Formula & Symmetry & Case & Method & Remark & Magnetic moment per atom [μB per atom] \\
\hline
cattierite (CoS$_{2}$) & - & (001)-oriented surface, film 10.8 angstroms in thickness & DFT (PBE) & - & 0.0 \\
Cs2TiPCl & P-6m2 & (11-20) surface, 6.4 Å film & r2SCAN meta-GGA & - & 0.1 \\
GdPt$_{3}$ & - & (111)-oriented film, thickness ≈ 9 Å, Zr substituted for the outermost Gd & DFT (PBEsol) & - & 0.9 \\
Mn$_{2}$Fe$_{3}$ & - & (100)-oriented film, around 10 Å thick, {211} surface in the parent cubic setting, substitutional Co on the outermost Mn sites & DFT-LDA & doubtful: the cells may be in different spin or electronic states, so their differences needn't come from the stated change & 0.2 \\
TbYAl$_{8}$ & Imm2, no. 44 & - & DFT (PBEsol) & - & 0.6 \\
CrNb$_{2}$CN$_{2}$ & Imm2, no. 44 & - & DFT-LDA & - & 0.3 \\
Mg$_{2}$Co & P6$_{2}$22, no. 180 & - & RPBE & - & 0.3 \\
FeIBr & - & 2D sheet & DFT-LDA & - & 1.3 \\